crystal, symmetry, case, theory, remark, result
HgBa2CoO4, "P4/mmm, tetragonal", -, DFT-PBEsol, -, volume 17 Å³/atom
KYSn2O6, P4/mmm, -, MACE-MPA-0 (machine-learned potential), -, bulk modulus 153 GPa
HgZnS2, "P3m1, trigonal", with the lattice vectors of HgZnSe2, SevenNet-l3i5 (machine-learned potential), without LO-TO splitting, top optical phonon 245 cm-1
L10 FePd, -, spin polarization neglected, vdW-DF-C09, doubtful: it includes the strain energy of another functional's geometry, energy relative to the ferromagnetic start 752.5 meV per Fe atom